Crystal & Symmetry & Case & Theory & Remark & Result \\
\hline
Fe₆SiGe₂ & P6̄2m, no. 189 & - & PBEsol+SOC & - & magnetic moment 1.32 μB per atom \\
MgCoCrS₄ & Imma, no. 74 & neutral antisite chromium on the cobalt sublattice (CrCo), calculated in a cell of 28 atoms & DFT-HSE06 & - & computed maximum gap around the Fermi energy 1.826 eV; computed energy separation between the highest filled and lowest empty states 1.826 eV; total spin magnetic moment of the cell 15 Bohr magnetons; maximum site-projected spin moment 2.919 Bohr magnetons \\
(110)-oriented TiMn₂Sb surface & Fm3̄m, no. 225 & d_slab = 4.2 Å & DFT-r2SCAN & doubtful & computed band gap 0.00 eV \\
BaSrSi & Pnma & (100) surface, 4.2 Å film & r2SCAN+SOC & - & IP 2.24 eV \\
K₃BiO₄ & P1̄, no. 2 & neutral potassium monovacancy (VK) (site 1 of 3), calculated in a cell of 32 atoms & DFT-HSE06 & - & computed maximum gap around the Fermi energy 1.956 eV; computed energy separation between the highest filled and lowest empty states 1.956 eV; total spin magnetic moment of the cell 1 Bohr magnetons; maximum site-projected spin moment 0.811 Bohr magnetons \\
MgSnP & R3̄m, no. 166 & - & PET-MAD-S 1.6 (machine-learned potential) & - & C44 21.18 GPa; Poisson's ratio from the Hill-averaged bulk and shear moduli 0.284; aggregate compressional wave velocity VP 4.909 km s⁻¹; isotropic aggregate VS 2.698 km s⁻¹; Debye temperature from elastic constants 300.8 K \\
Nb₂Pt & - & film, in (101) orientation,, thickness of about 12 Å, with substitution of the outermost Nb by V & DFT-HSE06 & - & computed band gap 0.00 eV \\
Pd₆Au₅In & Immm, no. 71 & - & DFT-PBEsol & - & lowest q = 0 optical phonon frequency ν_opt (minus sign if imaginary) 65.21 cm^-1 \\
BaPdAlSi2 & I-4m2 & (100) surface, 4.3 Å film & DFT-PBEsol & - & E_vac − EF 3.36 eV \\
AgCu₇ & Cmmm, no. 65 & neutral antisite silver on the copper sublattice (AgCu) (site 2 of 3), supercell of 32 atoms, under copper-rich conditions & AM05 & doubtful: it includes the strain energy of another functional's geometry & E_f -0.10 eV \\
Ta₆VC₇ & R3̄m, no. 166 & tungsten substitutional on tantalum (W_{Ta}) (site 1 of 3), dopant: W, 5.56% & DFT-r2SCAN & - & electronic DOS in a window of about ±0.4 eV centered on the Fermi energy 0.350 states/eV per atom \\
CaFAt & - & sheet & HISS & - & computed maximum gap around the Fermi energy 4.527 eV; computed energy separation between the highest filled and lowest empty states 4.527 eV \\
Ca2SnTe3 & P-3m1 & (11-20) surface, 8.9 Å film & TASK & - & electron affinity (EA) 2.23 eV \\
(112̄0)-oriented LaAuSi surface & P6̄m2, no. 187 & d_slab = 4.3 Å & MS1 & - & E_vac − EF 3.42 eV \\
(010)-oriented La₆Te₃SeS₂ surface & C2/m, no. 12 & d_slab = 19.3 Å & DFT-PBEsol & - & electronic DOS in a window of about ±0.2 eV centered on the Fermi energy 0.595 states/eV per atom \\
(100)-oriented La₆RuTe₅ surface & C2/m, no. 12 & d_slab = 11.0 Å & SCAN+rVV10 & doubtful: it includes the strain energy of another functional's geometry & surface energy 0.93 J/m2 \\
V-phase Sc₂AlSi₂ & - & cadmium substitutional on aluminum (CdAl), 1 out of 6 & MS-B86bl & doubtful: it includes the strain energy of another functional's geometry & energy of substitution 0.38 eV \\
(110)-oriented YSc₄Pd₅ surface & P4/mmm, no. 123 & d_slab = 4.7 Å & HISS & - & computed band gap 0.00 eV \\
Au₅Al₂ & P1̄, no. 2 & zinc substitutional on aluminum (ZnAl), 1 out of 8 & DFT-PBEsol & - & cell parameter a 5.833 angstrom; lattice parameter b 6.614 angstrom; length of lattice vector c 7.347 angstrom; average distance from the impurity site to the 9 nearest atoms 2.713 angstrom; relative change in volume per atom -0.483 % \\
Nb2SnTe6 & C2/m & - & r2SCAN+rVV10 & - & ρ 6.798 g/cc; mean distance to the closest neighbouring atom 2.824 angstrom; cell parameter a 17.81 angstrom; lattice parameter b 3.757 angstrom; length of lattice vector c 8.098 angstrom; β (conventional cell) 105.3 ° \\
(001)-oriented MoNi₂ surface & Cmcm, no. 63 & d_slab = 4.2 Å & WC & doubtful: it includes the strain energy of another functional's geometry & surface energy 2.46 J/m2 \\
CaAg₂GaS₄ & I4̄2m, no. 121 & - & MACE-MPA-0 (machine-learned potential) & - & lowest q = 0 optical phonon frequency ν_opt (minus sign if imaginary) 27.31 cm^-1 \\
V5Se4 & I4/m & La substituting for V (12-fold site), 1 in 15 & r2SCAN+SOC & - & electronic DOS in a window of about ±0.4 eV centered on the Fermi energy 0.821 states/eV per atom \\
(010)-oriented Zr₅C₄N surface & Immm, no. 71 & d_slab = 9.3 Å & r2SCAN+SOC & - & electronic DOS in a window of about ±0.2 eV centered on the Fermi energy 0.213 states/eV per atom \\
LaZn3Si & Fmm2 & - & DFT-PBEsol & - & electronic DOS in a window of about ±0.4 eV centered on the Fermi energy 0.286 states/eV per atom; G_VRH 59.61 GPa; Hill Young's modulus EH 146.2 GPa; Poisson's ratio from the Hill-averaged bulk and shear moduli 0.226; aggregate compressional wave velocity VP 5.041 km s⁻¹; isotropic aggregate VS 2.998 km s⁻¹ \\
(101̄0)-oriented Nb₄V₂C₃ surface & P31m, no. 157 & d_slab = 9.1 Å & DFT-PBEsol & - & electronic DOS in a window of about ±0.2 eV centered on the Fermi energy 0.690 states/eV per atom \\
Ti₃Fe₂Cu & P4/mmm, no. 123 & - & DFT-r2SCAN & - & reflectance at 589 nm 52.39 %; k at 589 nm 2.891; 193 nm refractive index 0.820 \\
Al₂InAs₃ & Cmc2₁, no. 36 & - & DFT-r2SCAN & - & compression modulus 70 GPa \\
HgSnSe & P3m1 & (11-20) surface, 4.1 Å film & DFT-PBEsol & - & electron affinity (EA) 3.86 eV \\
(100)-oriented TaFe₂Pt surface & I4̄m2, no. 119 & d_slab = 5.6 Å & HSEsol & - & E_vac − EF 4.66 eV \\
RuSeTe & P213 & (001) surface, 9.2 Å film & DFT-HSE06 & - & computed band gap 1.29 eV \\
Ca₂LaRuO₆ & R3̄, no. 148 & iron substitutional on ruthenium (FeRu), 1 out of 4 & DFT-r2SCAN & - & total spin magnetic moment of the cell 12 Bohr magnetons; maximum site-projected spin moment 2.692 Bohr magnetons; median ħω of optical transitions 5.606 eV \\